Formula	Symmetry	System	Method	Remark	Hydrostatic strain-induced shift in formation energy for charge state q = +4 at ΔV/V = -1.5%, with EF at the valence band maximum [meV]	Hydrostatic strain-induced shift in formation energy for charge state q = +4 at ΔV/V = +1.5%, with EF at the valence band maximum [meV]	Change in defect formation energy at -2% biaxial strain in the (001) plane for charge state +4, with the Fermi level at the VBM [meV]	Change in defect formation energy at +2% biaxial strain in the (001) plane for charge state +4, with the Fermi level at the VBM [meV]	Formation energy change ΔE_form at the VBM for defect charge +4 (uniaxial stress ∥ [100], -1% strain) [meV]	Formation energy change ΔE_form at the VBM for defect charge +4 (uniaxial stress ∥ [100], +1% strain) [meV]
monoclinic HfO2	P21/c	N on O's site, in its lowest form at each charge	HSE	the supercell may bias an open shell's anisotropy; not checked against measurements	166	-197	-177	-158	-9	2